Calculated properties

Compound, Space group, System, Theory, Remark, "dE_f/dε for uniaxial stress ∥ [100] (ε > 0 in tension, max. over orientations) [meV/%]"
L12 scandium trialuminide, "Pm-3m, No. 221", Cr_Al center, RPBE, not checked against measurements, -3